Calculated properties

amorphous indium gallium zinc oxide with an atomic ratio of In:Ga:Zn = 1:2:1, Ga atom (bonded to 4 O at 1.80 to 1.90 Å), defect-free, quenched sample 4; HSE06 on r²SCAN geometries (remark: such values missed their lab check; a learned potential made the glass; the sign means little, as η is near 1); ⁷¹Ga quadrupolar coupling constant C_Q -19.2 MHz
non-crystalline InGaZnO4, Ga atom (bonded to 4 O; 3.52 Å from the defect) at an O vacancy holding two H (charge +2; as one H on metal and a hydroxyl; the missing O was bonded to 3 In and 1 Zn; nearest metals In at 1.8 Å, Zn at 2.0 Å, In at 2.4 Å, In at 2.6 Å and Ga at 3.5 Å); r2SCAN (remark: such values missed their lab check; a learned potential made the glass; includes a lasting rearrangement of the glass); ⁷¹Ga quadrupolar coupling constant C_Q -10.5 MHz; asymmetry parameter η of the electric field gradient tensor 0.73
non-crystalline Ga2O3, Ga atom (with a share of the trapped electrons; neighbours O at 1.89, 1.98, 2.03 and 2.04 Å; nearest metal Ga at 2.45 Å; 1.5 Å from the defect) at an O vacancy (charge 0; the missing O was bonded to 3 Ga; nearest metals Ga at 1.4 Å, Ga at 1.5 Å, Ga at 2.3 Å, Ga at 3.2 Å and Ga at 3.6 Å); HSE06 on r²SCAN geometries (remark: such values missed their lab check; a learned potential made the glass); ⁷¹Ga quadrupolar coupling constant C_Q -24.4 MHz; asymmetry parameter η of the electric field gradient tensor 0.77
amorphous indium gallium zinc oxide with an atomic ratio of In:Ga:Zn = 4:2:3, Ga atom (bonded to 6 O; to 5 O without the defect; 3.86 Å from the defect) at interstitial H (charge -1; as H on metal; nearest metals Zn at 1.6 Å, Zn at 2.0 Å, Ga at 2.5 Å, In at 3.2 Å and In at 3.2 Å); LAK on r²SCAN geometries (remark: such values missed their lab check; a learned potential made the glass; usually not the lowest form at this charge); ⁷¹Ga quadrupolar coupling constant C_Q 20.5 MHz